We ran PBE0-D3(BJ)//ωB97X-D3(BJ) on H⁺ fragment ion production via e⁻ + GeH2 → GeH + H⁺ + 2e⁻ in the gas phase (remark: not checked against measurements) and found that its thermochemical threshold energy at 0 K is 16.45 eV.
When bis(tert-butylimido)bis(dimethylamido)molybdenum adsorbed on amorphous Ta2O5 with 4.7 OH per nm² (1.27 nm² cell, gas at 10 Pa) is calculated with transition-state theory on HSE06-D3(BJ)//r2SCAN+rVV10 (remark: not checked against measurements; a lower, reacted state exists; crowded by its periodic images; one patch of a glass that a learned potential made; the slab has a lower form), the log10 of the equilibrium fractional coverage by the intact molecule, ignoring reactions (250 °C) is -0.1.